Calculations on marcasite-type copper diselenide with DFT-LDA yield an electronic density of states near the Fermi level (within about 0.4 eV) of 0.450 states/eV per atom. With GGA-PBEsol, we obtain for monoclinic ordered Sn<sub>1.5</sub>GeSi<sub>0.5</sub>N<sub>4</sub> (C2/m) a calculated largest energy gap near the Fermi level of 1.045 eV and a calculated HOMO-LUMO gap of 1.045 eV. With GGA-PBEsol, we obtain for triclinic Te<sub>5</sub>Se (P1) an enthalpy of formation of 0.00 eV atom⁻¹. Calculations on SrHBr (P4/nmm) with PW91 yield a calculated minimum direct energy gap of 3.748 eV.